Compound; Case; Theory; Remark; Result
an N vacancy near the interface of Si4O5N2 on Si(001); 2.1 Å into the amorphous Si4O5N2 from interface 1, at a site bonded to 3 Si; DFT-HSE06; "one site in one model; the defect moves or rebonds away from this site; includes a wider rearrangement of the stack; not converged with the cell's size; this method missed its lab check; includes rebonding"; "ε_vert(-1→0) − EV(Si) 0.13 eV; relaxation energy after the vertical transition from charge -1 to 0 0.82 eV; ΔQ between the relaxed geometries of charge states 0 and -1 5.0 amu^½ Å"
SiO2 on Si(001) under 1.5% biaxial compression; Si dangling bond (backed by three Si, a centre of the Pb family) near the interface, 0.9 Å into the Si from interface 1; DFT-HSE06; "one site in one model; this method failed its lab check"; "ε_vert(0→-1) − EV(Si) 1.13 eV; relaxation energy after the vertical transition from charge 0 to -1 0.41 eV; ε_vert(-1→0) − EV(Si) 0.28 eV; relaxation energy after the vertical transition from charge -1 to 0 0.44 eV; ΔQ between the relaxed geometries of charge states 0 and -1 3.1 amu^½ Å"
O vacancy near the interface of a Hf0.5Zr0.5O2 and SiO2 bilayer on Si(001), Hf0.5Zr0.5O2 outermost; 2.6 Å into the amorphous SiO2 from interface 3, the second interface of SiO2 with Hf0.5Zr0.5O2, at a site bonded to 1 Hf + 1 Si; DFT-HSE06; "one site in one model; this method missed its lab check"; "ε_vert(+1→0) − EV(Si) 1.56 eV; relaxation energy after the vertical transition from charge +1 to 0 1.23 eV; ΔQ between the relaxed geometries of charge states +1 and 0 7.6 amu^½ Å"
a Si vacancy near the interface of HfO2 on Si(001); 1.7 Å into the Si from interface 1, the upper (001) face of Si against HfO2, at a site bonded to 4 Si; DFT-HSE06; "one site in one model; a metastable level; not converged with the cell's size; this method missed its lab check; includes rebonding"; "ε_vert(0→-1) − EV(Si) 1.09 eV; relaxation energy after the vertical transition from charge 0 to -1 0.43 eV; ε_vert(-1→0) − EV(Si) 0.25 eV; relaxation energy after the vertical transition from charge -1 to 0 0.41 eV; ΔQ between the relaxed geometries of charge states 0 and -1 8.7 amu^½ Å"